Computed values

- CuGaSiO4 (space group #24), substitutional Al on the Si site (AlSi), 1 of 4 replaced: r²SCAN net spin magnetisation per cell 1 μ_B, largest atomic spin magnetic moment 0.243 μ_B